* Pca2₁ ZrO2 with 6.25% Ge on the cation sites, (111) film at -2% biaxial strain, one quasi-random Zr30Ge2O64 cell, single domain, axis 1 the long one and 3 along the polarization as counted from fluorite: r²SCAN+rVV10 (remark: not checked against measurements) elastic stiffness constant C11 355 GPa, elastic stiffness constant C22 377 GPa, elastic stiffness constant C33 378 GPa, elastic stiffness constant C23 129 GPa, elastic stiffness constant C13 117 GPa, elastic stiffness constant C12 143 GPa
* polar orthorhombic (Pca21) Hf0.5Zr0.5O2 with Y on 12.5% of the cation sites and compensating vacancies on 3.12% of the O sites, (001) film at +2% biaxial strain, one quasi-random Hf14Zr14Y4O62 cell, single domain, axis 1 the long one and 3 along the polarization as counted from fluorite: DFT-PBEsol (remark: not checked against measurements) elastic stiffness constant C11 247 GPa, elastic stiffness constant C22 328 GPa, elastic stiffness constant C33 331 GPa, elastic stiffness constant C23 106 GPa, elastic stiffness constant C13 84 GPa, elastic stiffness constant C12 79 GPa